Compound	Space group	Case	Method	Remark	Energy of formation [eV]
CaMg8Rh4	C2/m	neutral Mg vacancy (next to 6 Mg and 4 Rh), 26-atom cell, from the pure elements	PBEsol	-	1.8
Ag₂MoBr₆	-	neutral Ag antisite on the Mo site (Ag_Mo) in a sheet, 36-atom host supercell, chemical potentials taken from the elemental phases	PBEsol	-	1.4
CoGaB₂O₆	R3̄	neutral vacancy on the B sublattice (V_B), 40-atom host supercell, chemical potentials taken from the elemental phases	r2SCAN	doubtful: the run may have ended in a false, metastable or unconverged electronic or spin state	9.9
Ca2Ir4Ga3Al	P-4m2	neutral Ga vacancy (4-fold site), 30-atom cell, from the pure elements	HSE06	doubtful: it includes the strain energy of another functional's geometry	2.4
ordered Sn₀.₃₇₅Ge₀.₀₆₂₅Si₀.₅₆₂₅	Cm	neutral vacancy on the Sn sublattice (V_Sn) (site 1 of 6), 48-atom host supercell, chemical potentials taken from the elemental phases	r2SCAN	doubtful: a label or description may not fit the structure that was computed	2.5
VMo₈	I4/mmm	neutral vacancy on the Mo sublattice (v_Mo) (next to 8 Mo), 27-atom supercell, Mo-rich conditions	r2SCAN+SOC	doubtful: it includes the strain energy of another functional's geometry	3.4
Rb2OsO2F4	C2/m	neutral Os vacancy, 36-atom cell, from the pure elements	SOGGA	doubtful: it includes the strain energy of another functional's geometry	6.2
D03 triiron aluminide	-	neutral H in an interstitial position (Hᵢ), 32-atom supercell, Al-rich conditions	PET-OMat-S (machine-learned potential)	-	0.4